a vacuum-separated HfO2 (001) slab containing 6 cation planes and constructed from the non-centrosymmetric orthorhombic structure (space group Pca2_1) (polar axis c, 1×2 cell, with 2 × (OH⁻ added on the positive face and H⁺ added on the negative face), doped with 1 Y for Hf and 1 interstitial H per 52 Å² cell, dopants in the outermost cation layer at the polarization's negative face) was studied in LDA on r2SCAN+rVV10 geometries (remark: not checked against measurements), where its solution energy (taking up bixbyite Y2O3 and H2O and giving off monoclinic HfO2) equals -1.958 eV per Y.